surface of amorphous HfO₂, initially bare, with 0.8 HF per nm² added, recoil ejection of F from the surface, single trajectory, F bonded to 1 surface Hf atom and 0.21 Å lower than the highest atom, given 7.94 eV of kinetic energy along the outward normal, 1.19 nm² supercell, T = 0 K by r²SCAN molecular dynamics (remark: the fragment may still share charge with the slab where its flight was stopped; a learned potential made the glass) -> force on F at 6.2 fs (positive back toward the surface) 3.58 eV/Å, force on F at 13.25 fs (positive back toward the surface) 2.65 eV/Å, force on F at 19.95 fs (positive back toward the surface) 1.93 eV/Å, force on F at 28.84 fs (positive back toward the surface) 1.25 eV/Å, force on F at 37.84 fs (positive back toward the surface) 0.89 eV/Å, force on F at 48.34 fs (positive back toward the surface) 0.50 eV/Å
initially clean Al(111) with 21.8 F atoms added per nm², recoil ejection of F from the surface, 0.83 nm² slab at 0 K, outermost F with 2 bonds to substrate Al, launched at 9.782 eV along the outward normal, single run by r²SCAN molecular dynamics (remark: the fragment may still share charge with the slab where its flight was stopped) -> force on F at 5.53 fs (positive back toward the surface) 3.98 eV/Å, force on F at 11.71 fs (positive back toward the surface) 3.94 eV/Å, force on F at 17.67 fs (positive back toward the surface) 3.14 eV/Å, force on F at 26.07 fs (positive back toward the surface) 2.20 eV/Å, force on F at 36.06 fs (positive back toward the surface) 1.58 eV/Å, force on F at 45.71 fs (positive back toward the surface) 0.81 eV/Å